Computed values

Crystal, Space group, Functional, Calculated band gap [eV]
MgBiSbF8, "Cm, No. 8", HSE06+D3(BJ), 5.83